When the reaction O-Hf(C5H5)(NMe2)2* + N2H4 → O-Hf(C5H5)(NMe2)(NHNH2)* + HNMe2 (co-reactant's ligand exchange; following O-H* + HfCp(NMe2)3 → O-Hf(C5H5)(NMe2)2* + HNMe2; the grafted Hf is bonded to one O of the surface) on hydroxylated (101) surface of α-cristobalite SiO2, 4.9 OH nm⁻², all single silanols (cell cross-section 1.63 nm² parallel to the surface) is calculated with rev-vdW-DF2//r²SCAN+rVV10 (remark: not checked against measurements), the adsorption energy before reaction (negative if bound) is -0.87 eV, the energy of reaction between isolated reactants and isolated products is -0.42 eV, the reaction energy ΔE, separated reactants → adsorbed products (before desorption) is -0.49 eV and the energy needed to release the adsorbed product into the gas phase is 0.06 eV. When O incorporated interstitially just under the mixed Co–Si termination of CoSi2(110) (adsorbate density 9.9 O nm⁻² (8/cell), lowest-energy subsurface position of the weakest-bound atom for depths down to 2.15 Å, remaining adsorbates on the surface) is calculated with r²SCAN+rVV10 on rescaled rev-vdW-DF2 geometries (remark: the same calculation in rev-vdW-DF2 missed its lab check on pure metals; metastable, as a structure with a displaced host atom lies lower), the energy relative to adsorbed O is 1.08 eV. We ran r²SCAN with semicore states on a Ga atom (bonded to 4 O at 1.82 to 1.91 Å) (the higher in coupling of 2 such) in a-InGaO (In:Ga = 1:2) (undefected host, quenched structure no. 3) (remark: such values missed their lab check; a learned potential made the glass; the sign means little, as η is near 1) and found that its ⁷¹Ga quadrupolar coupling constant C_Q is 19.3 MHz. We ran collision-limit rate theory on CCSD(T)//ωB97X-D3(BJ) on Ni(NH2)Cl + NH3 → Ni(NH2)2 + HCl (gas-phase protonolysis) (remark: the same calculation in ωB97M-V missed its lab check on rates; no saddle was found, and the real rate may be far lower; a large T1 diagnostic) and found that its log10 of an upper bound on the high-pressure-limit rate coefficient in cm³ molecule⁻¹ s⁻¹ at 100 °C is -23.7, its log10 of an upper bound on the high-pressure-limit rate coefficient in cm³ molecule⁻¹ s⁻¹ at 200 °C is -20.6, its log10 of an upper bound on the high-pressure-limit rate coefficient in cm³ molecule⁻¹ s⁻¹ at 300 °C is -18.7 and its log10 of an upper bound on the high-pressure-limit rate coefficient in cm³ molecule⁻¹ s⁻¹ at 400 °C is -17.2.